crystal; functional; remark; segregation energy from the energetically most favorable site in bulk ruthenium (negative if exothermic) [eV]
Mn migration along the hcp Ru (112̄1)[11̄00] symmetric tilt GB; GGA-PBEsol; the same calculation in r2SCAN missed its lab check; -0.24